DFT results

Q: What does DFT-PBEsol give for Mn on the W site in rhombohedral RbWCl6 [R-3m] (1 in 4)?
A: The spin polarisation of the electronic states near the Fermi level is 43.68 %, the cell spin magnetic moment is 5 μB and the maximum local spin moment is 2.776 μB.

Q: What does DFT-HSE06 give for tetragonal Cs2TiClBr5 (100) [I4mm] (14.9 Å film)?
A: The surface energy is 0.07 J/m^2.

Q: What does r²SCAN+rVV10 give for D019 Ni3Sn (10-10) (4.5 Å film) (remark: doubtful: it includes the strain energy of another functional's geometry)?
A: The surface energy is 1.73 J/m^2.

Task: estimate the DFT-r2SCAN result for HfRhNiZn [I-4m2].
Answer: unit-cell parameter a 4.066 Å, unit cell dimension c 6.972 Å, density ρ 11.68 g cm⁻³, average distance from each atom to its closest neighbor 2.678 Å and minimum nearest-neighbour distance 2.678 Å

Task: estimate the DFT (LDA) result for Ba8CaSe3Te6 [P31m].
Answer: directionally averaged hole effective mass (harmonic mean) 0.397 m_e and formation energy referenced to the P-3m1 phases of Ca3SeTe2 and Ba3SeTe2 18.49 meV atom⁻¹

Task: estimate the DFT-r2SCAN result for tetragonal SnTe3 (100) [P4/nmm] (6.6 Å film).
Answer: DOS within ~0.2 eV of EF 0.310 states/eV per atom

Q: What does DFT-PBEsol give for monoclinic Fe2Ir (100) [C2/m] (12.5 Å film)?
A: The surface energy is 2.99 J/m^2.

Q: What does DFT-PBEsol give for trigonal PdNi2Au3Sn6 (10-10) [P-3m1] (10.7 Å film)?
A: The surface energy is 0.96 J/m^2.

Q: What does DFT-PBEsol give for a neutral S-on-P antisite in KNa2PO3S [Cm] (32-atom cell)?
A: The cell spin magnetic moment is 1 μB and the maximum local spin moment is 0.413 μB.

Q: What does DFT-PBEsol give for monoclinic La8Pd2Se2SO3 [C2/m]?
A: The formation energy is -1.91 eV per atom.

Q: What does N12 give for orthorhombic BaCo2Ga5 (010) [Immm] (6.9 Å film)?
A: The vacuum work function is 3.49 eV.

Q: What does DFT-PBEsol give for In on the Al site (next to 9 Al and 3 Co) in rhombohedral CoCu2Al2 [R3m] (1 in 14)?
A: The DOS within ~0.4 eV of EF is 0.629 states/eV per atom, the spin polarisation of the electronic states near the Fermi level is -32.08 %, the cell spin magnetic moment is 6.717 μB and the maximum local spin moment is 1.122 μB.